TaRhCoZn intermetallic (F-43m), +1.2% biaxial strain in the (110) plane by PET-OMat-S (machine-learned potential) -> strain energy 3.756 meV/atom, ⟨σ$_∥$⟩ (tension positive) 3.450 GPa
Nb$_3$V intermetallic (Cmcm), -1% uniaxial strain along [001] by LDA -> D(E) averaged from about 0.2 eV below to about 0.2 eV above E$_F$ 1.510 states/eV per atom
Co$_4$PtNi intermetallic (P-6m2) by vdW-DF -> D(E) averaged from about 0.2 eV below to about 0.2 eV above E$_F$ 0.783 states/eV per atom, near-E$_F$ spin polarization -59.97 %, largest single-site spin moment (m$_{max}$) 1.712 Bohr magnetons
barium copper cadmium telluride Ba$_2$Cu$_2$Cd$_2$Te$_5$ (P1) by r²SCAN (remark: doubtful: it includes the strain energy of another functional's geometry) -> energy relative to the ordered C2/m structure 40.18 meV/atom